Calculated properties

Q: What does r2SCAN+U give for orthorhombic AcCe₂O₈U (space group Pmmm)?
A: The splitting between the top valence band and the next same-spin band is 1.04 eV.

Q: What does r2SCAN+rVV10 give for α-Cl₃Tc?
A: The splitting between the top valence band and the next same-spin band is 0.03 eV.

Q: What does r2SCAN+U give for orthorhombic Ba₂BiFeO₅ (space group Cmc2₁)?
A: The splitting between the top valence band and the next same-spin band is 0.00 eV.

Q: What does r2SCAN+U give for triclinic CrMgO₈P₂Sr (space group P-1)?
A: The splitting between the top valence band and the next same-spin band is 0.92 eV.

Q: What does r2SCAN+U give for triclinic DyFe₆O₃₄P₈Rb₇ (space group P-1)?
A: The splitting between the top valence band and the next same-spin band is 0.10 eV and the energy separation between the spin-up and spin-down valence-band maxima is 0.08 eV.

Q: What does DFT (r2SCAN) give for monoclinic CsCuF₆Ru (space group C2/c)?
A: The splitting between the top valence band and the next same-spin band is 0.15 eV.

Q: What does r2SCAN+U+rVV10 give for TlCuCrCl6 (space group C2)?
A: The splitting between the top valence band and the next same-spin band is 0.24 eV.

Q: What does r2SCAN+U give for orthorhombic Fe₄O₁₁Sr₄ (space group Cmmm)?
A: The splitting between the top valence band and the next same-spin band is 0.00 eV.